First-principles data

According to r2SCAN ΔSCF on r2SCAN+rVV10 geometries, a surface Hf atom (bonded to 3 O and 4 F, and to O of the adsorbate; 2.1 Å below the adsorbate-free surface's top heavy atom) beside intact adsorbed H2O on fluorinated (-111) surface of monoclinic HfO2 with 18.3 F atoms per nm² (coverage 0.76 per nm²) (remark: its lab check passed, but had no case like this; the surface is metastable, as it has a lower form; a bond of the surface opens; less sure for a transition metal in a compound) has a core-level Hf 4f7/2 binding-energy shift (relative to the substrate's own line) of 1.09 eV, an initial-state part of the Hf 4f7/2 shift (relative to the substrate's own line) of 0.78 eV and a final-state (screening) part of the Hf 4f7/2 shift (relative to the substrate's own line) of 0.31 eV.